First-principles data

With r²SCAN + a Boltzmann size-effect model, we obtain for Ni₄SiY (Cmmm) (upper face (100), I parallel to the (100) plane and ⊥ [001], single grain, diffuse surfaces (p = 0), lattice parameters with a less than b) (remark: not checked against measurements; its bulk resistivity comes from a calculation that missed its lab check) an electrical resistivity as a 5 nm thin film at 295 K of 22.7 μΩ cm, an electrical resistivity as a 10 nm thin film at 295 K of 17.2 μΩ cm and an electrical resistivity as a 20 nm thin film at 295 K of 14.3 μΩ cm.